{"compound": "a 4-layer stack of InSe in AbbA BccB CaaC BccB stacking", "system": "sites lettered from the bottom, anions in capitals", "method": "r2SCAN+rVV10", "lattice constant set equal to that of the freestanding monolayer [Å]": 4.005}
{"compound": "5-layer stack of WSe2 in AbA BcB CbC BcB CbC stacking", "system": "sites labeled bottom to top, uppercase for anions and lowercase for cations", "method": "r2SCAN+rVV10", "lattice constant set equal to that of the freestanding monolayer [Å]": 3.303}
{"compound": "α-In2Se3 bilayer with outward-facing fourfold-coordinated sides along the AbBcA BaCcB → AbBcA CbAaC sliding path", "system": "sites labeled bottom to top, uppercase for anions and lowercase for cations", "method": "rev-vdW-DF2", "remark": "not checked against measurements; a layer's own planes slip at some shifts, so it may keep its form only by symmetry", "lattice constant set equal to that of the freestanding monolayer [Å]": 4.057, "shift in the vacuum electrostatic potential step, Δ(V_above − V_below) [mV]": -64.3, "switchable 2D polarization (half the absolute change in out-of-plane dipole moment per unit area) [pC/m]": 0.285}
{"compound": "5-layer stack of BN in Ab Ca Bc Ca Ac stacking", "system": "sites labeled bottom to top, uppercase for anions and lowercase for cations", "method": "r2SCAN+rVV10", "lattice constant set equal to that of the freestanding monolayer [Å]": 2.498}
{"compound": "a 4-layer stack of WS2 in AbA CaC AbA BcB stacking", "system": "sites lettered from the bottom, anions in capitals", "method": "r2SCAN+rVV10", "lattice constant set equal to that of the freestanding monolayer [Å]": 3.173, "potential step ΔV (upper minus lower vacuum) [mV]": -54.8, "out-of-plane 2D polarization (positive upward) [pC/m]": -0.485}
{"compound": "5-layer stack of MoS2 in AbA CaC BcB AbA BaB stacking", "system": "sites labeled bottom to top, uppercase for anions and lowercase for cations", "method": "LDA", "remark": "not checked against measurements", "lattice constant set equal to that of the freestanding monolayer [Å]": 3.120, "potential step ΔV (upper minus lower vacuum) [mV]": 249.3, "out-of-plane 2D polarization (positive upward) [pC/m]": 2.207}
{"compound": "trilayer with MoSe2 as the bottom and middle layers, WSe2 as the top layer and AbA CaC AcA stacking order", "system": "stacking sequence read from the bottom up, capital letters denote anions, lattice-matched by strain", "method": "optB86b-vdW", "remark": "not checked against measurements", "lattice constant [Å]": 3.293, "interlayer E_bind (per interface) [meV/Å^2]": 25.17, "potential step ΔV (upper minus lower vacuum) [mV]": 92.0, "out-of-plane 2D polarization (positive upward) [pC/m]": 0.815}
{"compound": "4-layer MoSe2 with AbA CaC AbA BcB stacking", "system": "sites labeled bottom to top, uppercase for anions and lowercase for cations", "method": "optB86b-vdW", "remark": "not checked against measurements", "lattice constant set equal to that of the freestanding monolayer [Å]": 3.291, "interlayer E_bind (per interface) [meV/Å^2]": 24.97, "potential step ΔV (upper minus lower vacuum) [mV]": -52.3, "out-of-plane 2D polarization (positive upward) [pC/m]": -0.463}